DFT results

formula  case  functional  remark  result
β-Si3N4(0001) with 6.0 NH2 and 6.0 NH per nm²  reaction Ga-N-H* + Ti(NMe2)4 → Ga-N-Ti(NMe2)3* + HNMe2 (next cycle's ligand exchange; following N-H* + GaMe3 → N-GaMe2* + CH4 and then N-GaMe2* + NH3 → N-GaMe(NH2)* + CH4 and then N-GaMe(NH2)* + NH3 → N-Ga(NH2)2* + CH4; the grafted Ga is bonded to one N and one NH2 of the surface), 1.50 nm² cell  HSE06-D3(BJ)//r2SCAN+rVV10  r2SCAN+rVV10 missed its lab check on barriers  ΔE‡ relative to the adsorbed reactants 0.85 eV; E_TS relative to the separated reactants -0.04 eV; reverse activation energy relative to the adsorbed products 0.59 eV; overall E_a (max. rise from any state to a later state, incl. desorption) 0.85 eV
OH-terminated α-cristobalite SiO2(101), 4.9 single SiOH/nm²  reaction O-VCl3* + NH3 → O-VCl2(NH2)* + HCl (co-reactant's ligand exchange; following O-H* + VCl4 → O-VCl3* + HCl; the grafted V is bonded to one O and one OH of the surface), 1.63 nm² cell  RPBE//r2SCAN+rVV10  r2SCAN+rVV10 missed its lab check on barriers; a lower path may exist  activation energy with respect to the adsorbed reactant 1.80 eV; transition state energy with respect to the isolated reactants 0.77 eV; reverse activation energy from the adsorbed products 0.27 eV; effective energy barrier including the desorption step (largest climb from any state to any later state) 1.80 eV
otherwise bare Si(001)-2×1 surface with rebonded SB-type steps  reaction GeH3* → GeH2* + H* (decomposition of an adsorbed fragment; the group's H moves to a surface Si atom that is two bonds from its site, and its Ge atom bonds to a surface Si atom that is bonded to its site) at two neighbouring rebonded atoms at a step's foot (Si-GeH3 and Si-H), 4.73 nm² cell  HSE06-D3(BJ)//r2SCAN+rVV10  r2SCAN+rVV10 missed its lab check on barriers; a bare dimer is flat rather than buckled in some state; a spin crossing wasn't calculated; its electronic state is in doubt; the steps were kept buckled, though a level form with spins is lower in some methods  E_a 0.66 eV; reverse activation barrier E_a(rev) 1.48 eV
H-terminated Ge(111) (one H per surface Ge atom)  etch step (*Ge)GeH2(OH) + HCl(g) → *GeH + GeH2Cl(OH)(g) (HCl breaking the last Ge-Ge back bond), 1.25 nm² cell  HSE06-D3(BJ)//r2SCAN+rVV10  r2SCAN+rVV10 missed its lab check on barriers  reaction barrier measured from the adsorbed initial state 1.69 eV; barrier height relative to the separated reactants 1.26 eV; reverse activation energy relative to the adsorbed products 1.62 eV
hydroxylated Al2O3(0001) of the α phase, with 5.1 terminal and 5.1 bridging OH groups per nm²  reaction O-H* + SiH2Cl2 → O-SiH2Cl* + HCl (first ligand exchange), 1.37 nm² cell  rev-vdW-DF2//r2SCAN+rVV10  r2SCAN+rVV10 missed its lab check on barriers; the saddle covers only part of the step  forward energy barrier from the beginning of the minimum-energy path 0.21 eV; E_TS relative to the separated reactants -0.20 eV; barrier for the reverse step from an intermediate 0.44 eV; overall E_a (max. rise from any state to a later state, incl. desorption) 0.21 eV